Simulation summary

With r²SCAN+rVV10, we obtain for TiBr4 on the fully Si–H terminated Si(111) surface (undissociated, 0.87 molecules/nm²) a shortest nonbonded distance from adsorbate Br to surface H of 3.21 Å and a largest change in Br-Ti bond length on adsorption of 0.002 Å.
Calculations on a Ga atom (bonded to 5 O; 3.97 Å from the defect) at an O vacancy with one H 2.8 Å away (charge -1; as H on metal; the missing O was bonded to 3 Ga; the metals nearest to the vacant site are Ga at 1.5 Å, Ga at 1.7 Å, Ga at 2.2 Å, Ga at 3.2 Å and Ga at 3.3 Å) in amorphous In-Ga-O with In:Ga = 1:5 with r²SCAN (remark: not checked against measurements; a learned potential made the glass; metals trap two of the electrons, and in HSE06 such forms are almost never as stable as charge +1; without the cell's charged background, about 0.2 eV higher per unit of positive charge; with the core hole its sign may differ) yield an initial-state Ga 1s binding-energy shift (relative to its element's mean in the defect-free film) of -0.04 eV and an initial-state Ga 1s binding-energy shift (relative to the same atom without the defect) of 0.05 eV.
With r²SCAN+rVV10, we obtain for the band of the antisymmetric Si-Cl stretch of Cl bonded to Si (2 modes per cell) at the reacting site after the step O-SiMe3* + SiCl4 → O-SiCl3* + SiMe3Cl (earlier: SiMe3(NMe2) binds at O-H and loses NMe2 as HNMe2) on α-cristobalite SiO2(101) with 4.9 single silanols per nm² (1.6 nm² cell) (remark: such values missed their lab check in r2SCAN+rVV10; the product may have lower forms) a harmonic wavenumber of the band's lowest mode of 606 cm-1 and a harmonic wavenumber of the band's highest mode of 614 cm-1.
Calculations on F_O in amorphous In-Ga-Zn-O (In:Ga:Zn = 1:2:1) (at an O site with original Ga–O bond lengths of 1.82, 1.85 and 2.09 Å) with r²SCAN (remark: a learned potential made the glass; not checked against measurements; one site in one model) yield a Fermi level, counted upwards from the conduction band minimum, at which the ion takes two electrons and parts into a neutral O vacancy and a distant ion (charge +1) of 0.49 eV.
Calculations on an In atom (in C2H6In; bonded to 2 C, and to O and F of the surface) of reacted InMe3 (split into C2H6In (on F and O) and CH3 (on Zn)) on fluorinated wurtzite ZnO(10-10), with 11.9 F per nm² (coverage 0.75 per nm²) with r²SCAN+rVV10 (remark: the surface is metastable, as it has a lower form; other products may be lower) yield a shortest bond length In-C of 2.13 Å, a longest bond length In-C of 2.15 Å, a bond length In-O (to the surface) of 2.22 Å, a bond length In-F (to the surface) of 2.32 Å and a height above the adsorbate-free surface's top heavy atom of 0.5 Å.
With CCSD(T)//ωB97X-D3(BJ), we obtain for the gas-phase ion-pair formation e⁻ + Y(NH2)(OEt)2 → Y(NH2)(OEt)⁺ + OEt⁻ + e⁻ (remark: not checked against measurements) a thermochemical threshold energy at 0 K of 8.73 eV.
With r²SCAN, we obtain for a Ga atom (bonded to 4 O at 1.82 to 1.91 Å) in amorphous Ga2O3 (defect-free, quenched sample 8) (remark: such values missed their lab check; a learned potential made the glass) a quadrupole coupling C_Q of ⁷¹Ga of 25.3 MHz and a field-gradient asymmetry η of 0.86.
Calculations on BCl adsorbed on Rh(100) with optB88-vdW//rev-vdW-DF2 (remark: the same calculation in rev-vdW-DF2 missed its lab check) yield a formation energy (against BH3(g), HCl(g) and H2(g)) of -3.02 eV.
Calculations on the reaction Al(iPr-amd)I2* → Al(iPr-amd)I* + I* on Al/Cu-terminated η2-CuAl(001) (axes b < c < a) (iPr-amd: N,N'-diisopropylacetamidinate) with optB88-vdW//rev-vdW-DF2 (remark: the same calculation in rev-vdW-DF2 missed its lab check; no saddle, as the path falls straight to the products) yield an energy of the proposed path's top above the adsorbed reactant of 0.03 eV and an energy of the proposed path's top relative to the gas-phase reactant of -2.13 eV.
Calculations on W on Ti's site in amorphous Ru50Ti50 (mean over sites) with RPBE on r²SCAN geometries (remark: not checked against measurements; a learned potential made the glass; only 1 site gave a value) yield a substitution energy (against bulk W and bulk Ti) of 1.00 eV.
Calculations on an O atom (neighbours Ga at 1.85 Å (which has 4 O), In at 2.15 Å (5 O), In at 2.22 Å (6 O), In at 2.23 Å (5 O); 1.47 Å from the defect) at an O vacancy (charge +2; the missing O was bonded to 3 In and 1 Ga; nearest metals In at 2.0 Å, In at 2.1 Å, Ga at 2.3 Å, In at 2.5 Å and Ga at 3.3 Å) in amorphous In-Ga oxide (In:Ga = 1:1) with r²SCAN with half a core hole (remark: such values missed their lab check; a learned potential made the glass) yield a shift of the onset of the O K-edge absorption (relative to the same atom without the defect) of 0.02 eV and a shift of the centroid of the O K-edge absorption (relative to the same atom without the defect) of 0.22 eV.
Calculations on a Mo atom (bonded to 6 C) of intact adsorbed Mo(CO)6 on bare MgO(100) (coverage 0.71 per nm²) with PBEsol ΔSCF on r²SCAN+rVV10 geometries (remark: its lab check passed, but had no case like this; its calibration, in a metal, may not carry over; a bond of the surface opens; less sure for a transition metal in a compound) yield a core-level Mo 3d5/2 binding energy (from the vacuum level of the adsorbate-free surface, calibrated to one measured line) of 232.63 eV.